Calculated properties

When S-for-Co substitution at the Σ9 (221)[11̄0] symmetric tilt grain boundary in CaF2-structured CoSi₂ (1 solute atom per 1.27 nm²) is calculated with DFT-PBEsol (remark: not checked against measurements), the ΔE_seg for the lowest-energy segregation site, bulk CoSi₂ substitutional reference (negative = attractive) is 0.07 eV.